First-principles data

## tetragonal ordered CdSe₀.₅Te₀.₅ (P4/nmm), +3% [100] uniaxial strain, lateral dimensions fixed
DFT-r2SCAN results
avg. NN distance r_NN: 2.835 Å
shortest Cd–X distance (X in the first shell): 2.759 Å
longest Cd bond length in the first coordination shell: 3.230 Å

## rhombohedral Cr₃GaTiSe₈ (R3m), 120° spin structure
DFT-PBEsol results
avg. NN distance r_NN: 2.431 Å

## triclinic Cu₂Sc₂Se₂TeS (P1), at the lattice parameters of Cu₂Al₂Se₂TeS
DFT-r2SCAN results
avg. NN distance r_NN: 2.329 Å
⟨d_NN⟩ (Sc site, 4-fold coordination): 2.547 Å

## rhombohedral CuGa₄MnSe₈ (R3m), at the lattice parameters of CuIn₄MnSe₈
DFT-r2SCAN results
avg. NN distance r_NN: 2.578 Å
mean distance between the Ga site and its first-shell neighbors: 2.680 Å

## tetragonal RbBe₄As₃ (P4/mmm), at the lattice parameters of CsBe₄As₃
DFT-HSE06 results
avg. NN distance r_NN: 2.453 Å
⟨d_NN⟩ (Rb site, 20-fold coordination): 3.895 Å

## cubic CrBiO₃ (Pm3̄m), at the lattice parameters of TiBiO₃
DFT-r2SCAN results
avg. NN distance r_NN: 2.132 Å
⟨d_NN⟩ (Cr site, 6-fold coordination): 1.969 Å

## IrO2 (P42/mnm), +3.38% shear strain between [100] and [001]
DFT-r2SCAN results
avg. NN distance r_NN: 1.959 Å
shortest Ir–X distance (X in the first shell): 1.959 Å
longest Ir bond length in the first coordination shell: 2.002 Å

## ZrTiSnS6 (R3), +2% biaxial strain in the (0001) plane, other dimensions held
HSE06+D3 results
avg. NN distance r_NN: 2.479 Å
shortest Ti–X distance (X in the first shell): 2.452 Å
longest Ti bond length in the first coordination shell: 2.453 Å